Calculated properties

Compound	Symmetry	Theory	Volume [Å³/atom]
KRhSe2	R-3m	GGA-PBE	23.4
Lu3O4I	Cmcm	r²SCAN	15.5
KBa3CuO4	I4mm	GGA-PBE	21.0
AgTe2I	C2	r2SCAN+rVV10	35.6